First-principles data

CH₃CH₂SH + SiH(NH₂)₃ → H₂ + Si(NH₂)₃(SCH₂CH₃) transition state (gas phase), singlet path; second reactant: a molecular model of a hydride on nitride; surface modeled: silicon nitride; ωB97X-D3(BJ); Si-S distance (forming bond) 2.53 Å; Si-S Mayer bond order (forming bond) 0.59
[CH₃CH₂SH···cyclo-(CH₂SiH₂CH₂SiH₂)]‡ transition state on the gas-phase pathway to CH₃CH₂SSiH₂CH₂SiH₂CH₃, singlet path; second reactant: a molecular model of a carbosilane ring of two Si; surface modeled: a low-k organosilicate; ωB97X-D3(BJ); Si-S distance (forming bond) 2.49 Å; Si-S Mayer bond order (forming bond) 0.61
gaseous SiS2, name: silicon disulfide; ωB97X-D3(BJ); Si-S distance (center to ligand) 1.907 Å; S-Si-S angle 180 degrees